crystal  symmetry  case  method  result
InGa3As4  Pmm2  -  HSE06  lattice constant a 4.087 Å; lattice constant b 8.195 Å; lattice constant c 5.789 Å; density 5.341 g/cm³; mean distance to the nearest neighbour 2.482 Å; shortest distance from As to its first shell of neighbours 2.453 Å
Mg2CuAlSe4  I-42m  -1.5% (100) biaxial strain  AM05  energy relative to the unstrained cell 2.054 meV/atom; mean in-plane stress, positive in tension -0.909 GPa